Crystal & Symmetry & Theory & Result \\
\hline
Ni$_{3}$InSnS$_{2}$ & R-3m & PBEsol & product of λ and the phonons' mean square energy 159 meV²; logarithmic mean energy of the phonons that couple 15.8 meV \\
C15 CaPd2 & Fd-3m & PBEsol & product of λ and the phonons' mean square energy 46 meV²; logarithmic mean energy of the phonons that couple 11.9 meV \\
cuprostibite (dicopper antimonide) & - & PBEsol & product of λ and the phonons' mean square energy 61 meV²; logarithmic mean energy of the phonons that couple 11.7 meV \\
LuTi$_{3}$H$_{8}$ & Pm-3m & PBEsol & product of λ and the phonons' mean square energy 722 meV²; logarithmic mean energy of the phonons that couple 17.6 meV \\
LaIr$_{2}$ & Fd-3m & PBEsol & product of λ and the phonons' mean square energy 36 meV²; logarithmic mean energy of the phonons that couple 10.9 meV \\
rock-salt HfC & Fm-3m & PBEsol & product of λ and the phonons' mean square energy 490 meV²; logarithmic mean energy of the phonons that couple 38.5 meV \\
Pt2HgBi & P-6m2 & r2SCAN & product of λ and the phonons' mean square energy 36 meV²; logarithmic mean energy of the phonons that couple in r2SCAN 7.9 meV \\
ThSn2 & Cmcm & PBEsol & product of λ and the phonons' mean square energy 36 meV²; logarithmic mean energy of the phonons that couple 11.1 meV \\